r²SCAN predicts that MgAu<sub>8</sub>In<sub>2</sub> (#12) has a states at Fermi level with spin-orbit coupling of 0.25 per eV per atom.

r²SCAN gives Ir<sub>3</sub>Zn<sub>4</sub> (#176) a states at Fermi level with spin-orbit coupling of 0.45 per eV per atom and a cohesive energy with spin-orbit coupling of 3.73 eV/atom.

r²SCAN predicts that Hf<sub>3</sub>S (#63) has a states at Fermi level with spin-orbit coupling of 0.60 per eV per atom and a cohesive energy with spin-orbit coupling of 6.03 eV/atom.

r²SCAN gives ScZrPdPt (F-43m) a states at Fermi level with spin-orbit coupling of 0.84 per eV per atom.

r²SCAN+rVV10 gives Bi<sub>3</sub>Te<sub>2</sub>Se<sub>2</sub> (#12) a states at Fermi level with spin-orbit coupling of 0.52 per eV per atom.

r²SCAN gives Ta<sub>3</sub>VMo (#12) a states at Fermi level with spin-orbit coupling of 0.81 per eV per atom.

r²SCAN predicts that Ba<sub>2</sub>NiAu (#38) has a states at Fermi level with spin-orbit coupling of 0.63 per eV per atom.

r²SCAN predicts that CuNb<sub>2</sub>Te<sub>4</sub> (#6) has a states at Fermi level with spin-orbit coupling of 0.44 per eV per atom.

r²SCAN predicts that TaMo2 (P-3m1) has a states at Fermi level with spin-orbit coupling of 0.48 per eV per atom.

r²SCAN gives Ba<sub>2</sub>ZnPtO<sub>6</sub> (#225) a states at Fermi level with spin-orbit coupling of 0.30 per eV per atom.

r²SCAN+rVV10 predicts that Au<sub>2</sub>GaTe<sub>3</sub> (#9) has a states at Fermi level with spin-orbit coupling of 0.39 per eV per atom.

r²SCAN gives LaYPt<sub>4</sub> (#216) a states at Fermi level with spin-orbit coupling of 0.28 per eV per atom and a cohesive energy with spin-orbit coupling of 5.88 eV/atom.

r²SCAN gives TaNb3V (C2/m) a states at Fermi level with spin-orbit coupling of 1.07 per eV per atom and a cohesive energy with spin-orbit coupling of 6.22 eV/atom.

r²SCAN+rVV10 gives Ni<sub>5</sub>SnSe<sub>2</sub> (#139) a states at Fermi level with spin-orbit coupling of 0.42 per eV per atom.

r²SCAN gives TaPd<sub>4</sub>In (#12) a states at Fermi level with spin-orbit coupling of 0.54 per eV per atom.

r²SCAN predicts that W6Mo3Cr (P21/m) has a states at Fermi level with spin-orbit coupling of 0.44 per eV per atom.

r²SCAN predicts that Sc<sub>3</sub>ZrSn<sub>2</sub> (#65) has a states at Fermi level with spin-orbit coupling of 0.57 per eV per atom.

r²SCAN+rVV10 gives Y<sub>5</sub>Te<sub>5</sub>S<sub>2</sub> (#12) a states at Fermi level with spin-orbit coupling of 0.16 per eV per atom.

r²SCAN predicts that YSc<sub>2</sub>Ir<sub>9</sub> (#166) has a states at Fermi level with spin-orbit coupling of 0.98 per eV per atom and a cohesive energy with spin-orbit coupling of 6.41 eV/atom.

r²SCAN+rVV10 gives Y<sub>4</sub>Sb<sub>3</sub>Se (#65) a states at Fermi level with spin-orbit coupling of 0.23 per eV per atom.

r²SCAN gives TaNi9Si2 (P4/mmm) a states at Fermi level with spin-orbit coupling of 0.30 per eV per atom and a cohesive energy with spin-orbit coupling of 5.22 eV/atom.

r²SCAN gives Ca4Ir8As7 (P21/m) a states at Fermi level with spin-orbit coupling of 0.41 per eV per atom.

r²SCAN predicts that SrMg<sub>2</sub>Pd<sub>2</sub>Sn<sub>2</sub> (#166) has a states at Fermi level with spin-orbit coupling of 0.42 per eV per atom.

r²SCAN gives Co<sub>3</sub>Ir (#194) a states at Fermi level with spin-orbit coupling of 0.77 per eV per atom and a cohesive energy with spin-orbit coupling of 5.05 eV/atom.